DFT results

## monoclinic ZrO2 in P21/c, Nb on Zr's site next to interstitial O, charge 0, spin 1/2, about C1 symmetry, nucleus: Zr with 7 O at 2.06 to 2.30 Å, 3.13 Å from the atom with the most spin
DD-PBE0 on HSE06 geometries results
remark: this charge is never the stable one; the sign means little, as η is near 1
⁹¹Zr quadrupole coupling constant C$_{Q}$: 22.1 MHz

## near-surface F diffusion into the Al-terminated Al$_{3}$Ti(110) slab, 1.4 F atoms/nm², from its most stable site up to 2.15 Å deep to that 2.15 to 5 Å deep
rev-vdW-DF2 results
remark: not checked against measurements
ZPE-uncorrected overall barrier: 0.30 eV
ZPE-corrected barrier minus uncorrected barrier: -0.01 eV
pre-exponential factor at 300 °C: 3.1e+12 s⁻¹